First-principles data

AgAsS [Pnma, No. 62], (0 0 1) surface, 5.9 Å slab by DFT-LDA (remark: doubtful: it includes the strain energy of another functional's geometry) => E_surf 0.79 J m-2